Computed values

Q: What does HSE06 hybrid DFT give for cobalt in an interstitial position (Co(i)) in c-AsB?
A: The closest cobalt–boron distance, charge state +1 is 2.12 Å and the closest cobalt–boron distance, charge state 0 is 2.09 Å.